Q: What does rev-vdW-DF2 give for solid Ti(C11H19N2)3(C2H2N3) (C11H19N2 has SMILES CC(C)(C)c1cc(C(C)(C)C)[n-]n1, C2H2N3 has SMILES c1nc[n-]n1) (molecular crystal, space group P21/c, 4 formula units per primitive cell)?
A: The mean bond length ⟨d(Ti–N)⟩ is 2.035 Å, the closest intermolecular N···H contact is 2.38 Å, the shortest nonbonded H...H distance between molecules is 2.16 Å and the closest intermolecular C···H contact is 2.77 Å.

Task: estimate the DD-PBE0 result for the Cl dopant at the O site of amorphous In-Zn-O with cation ratio In:Zn = 1:3 (at an O site originally bonded to Zn at 1.92 Å, Zn at 2.15 Å, In at 2.17 Å, In at 2.43 Å, Fermi level at the conduction band minimum, against ½Cl2 and ½O2) (remark: a learned potential made the glass; not checked against measurements; one site in one model; includes a lasting rearrangement of the glass).
Answer: charged-state formation energy (q = +1) 1.63 eV

Task: estimate the r2SCAN+rVV10 result for the band of the Si-O stretch of OH bonded to Si (mixed with the motion of the slab's own bonds; the lower in wavenumber of 2 such; 2 modes per cell) at the reacting site after the step O-SiMe3* + SiCl4 → O-SiCl3* + SiMe3Cl (earlier: SiMe3(NMe2) binds at O-H and loses NMe2 as HNMe2) on (101)-oriented alpha-cristobalite SiO2 with 4.9 Q3 Si-OH surface sites per nm² (1.6 nm² cell) (remark: such values missed their lab check in r2SCAN+rVV10; the product may have lower forms).
Answer: lowest harmonic frequency in the band 932 cm-1 and harmonic wave number of the uppermost mode in the band 951 cm-1

Task: estimate the r²SCAN result for Hf on Ta's site in Ta2AlC in P63/mmc.
Answer: magnetic moment on the Hf atom 0 Bohr magnetons, trace of the relaxation volume tensor 3.4 Å^3, shortest Hf-C interatomic distance 2.22 Å and shortest Hf-Al interatomic distance 2.86 Å

Task: estimate the GGA-PBEsol result for the band of the antisymmetric Al-O stretch of O bonded to two Al and Hf (mixed with the skeletal bend at Hf bonded to Cl and three O; 3 modes per cell) at the reacting site after the step O-H* + (O)2HfCl2* → (O)3HfCl* + HCl (earlier: HfCl4 binds at O-H and loses Cl as HCl, then the grafted group loses Cl as HCl to another O-H) on OH-terminated α-Al2O3(0001) with 15.3 bridging OH nm⁻² (1.4 nm² cell) (remark: the product may have lower forms).
Answer: average length of the stretching bonds 1.830 Å

Task: estimate the r²SCAN result for an O atom (bonded to 1 In and 2 Ga; 2.73 Å from the defect) at an O vacancy (charge +2; the missing O was bonded to 2 In and 2 Ga; nearest metals Ga at 2.3 Å, Ga at 2.3 Å, In at 2.4 Å, In at 2.4 Å and In at 3.6 Å) in amorphous In-Ga oxide (In:Ga = 2:1) (remark: such values missed their lab check; a learned potential made the glass).
Answer: ¹⁷O quadrupole coupling C_Q (eQV_zz/h) 4.46 MHz and EFG asymmetry parameter η 0.80

Q: What does optB88-vdW//rev-vdW-DF2 give for HCHO(ads) → CH2(ads) + O(ads) on Ru(0001) at a CO precoverage of 9.8 nm⁻² (1.02 nm² cell) (remark: not checked against measurements)?
A: The reaction energy at infinite separation of the adsorbed species is -0.64 eV.

Task: estimate the r2SCAN with semicore states result for an O atom (bonded to 1 In and 3 Zn at 1.90 to 2.13 Å) in a-InZnO (In:Zn = 1:1) (defect-free, quenched sample 7) (remark: such values missed their lab check; a learned potential made the glass; the sign means little, as η is near 1).
Answer: ¹⁷O quadrupole coupling C_Q (eQV_zz/h) -1.02 MHz

Task: estimate the r2SCAN+rVV10 result for β-Si3N4(10-10) with 4.5 NH2 and 4.5 NH per nm², after F-for-NH2 exchange at 1.5 per nm² (1.32 nm² cell).
Answer: average Bader charge on added F atoms coordinated to 1 Si -0.89 e and ⟨d(F–Si)⟩ for added F bonded to 1 Si 1.615 Å

Q: What does HSE06 give for La substituting for C (La_C) in 4H-silicon carbide in P63mc, no. 186 (4H polytype, hexagonal (h) C site, charge +3, La relaxed off the site) (remark: from a small supercell, whose images affect the defect strongly)?
A: The lanthanum–silicon separation (2 closest Si atoms neighbouring La or its initial position) is 2.45 Å, the La–Si stretching force constant for the 2 nearest Si atoms among the neighbors of La and of its initial site is 15.5 eV/Å², the lanthanum–carbon separation (2 closest C atoms neighbouring La or its initial position) is 2.56 Å, the La–C stretching force constant for the 2 nearest C atoms among the neighbors of La and of its initial site is 4.4 eV/Å², the La···C contact distance for the 3rd to 4th closest of the C atoms adjacent to La or to its site before relaxation is 2.59 Å and the La–C bond-stretching force constant (3rd to 4th closest C atoms among the neighbours of La and of its original site) is 3.9 eV/Å².

Q: What does r²SCAN give for an O atom (neighbours Zn at 1.99 Å (which has 4 O), Zn at 2.02 Å (4 O), In at 2.11 Å (3 O), In at 2.19 Å (6 O); 3.36 Å from the defect) at an O vacancy holding one H (charge 0; as H on metal; the missing O was bonded to 2 In and 2 Zn; nearest metals In at 1.7 Å, In at 2.1 Å, Zn at 2.5 Å, Zn at 2.7 Å and Zn at 2.9 Å) in amorphous In-Ga-Zn-O (In:Ga:Zn = 5:1:6) (remark: not checked against measurements; a learned potential made the glass; it may ionize in a larger cell; this form is never the stable one in HSE06)?
A: The contact hyperfine parameter for O-17 is -41.2 MHz, the smallest-magnitude principal value of the ¹⁷O hyperfine tensor is -30.1 MHz, the ¹⁷O hyperfine coupling Ayy (intermediate-magnitude principal value) is -30.3 MHz and the ¹⁷O hyperfine tensor eigenvalue of greatest magnitude is -63.2 MHz.

Q: What does r2SCAN on HSE06 geometries give for vanadium substituting for Sn in rutile tin dioxide in P42/mnm, no. 136 (charge 0, spin 1/2, about D2h symmetry, nucleus: V with 6 O at 1.95 to 1.97 Å, part of the defect and with the most spin)?
A: The Voronoi atomic spin population ρ is 1.006 electrons.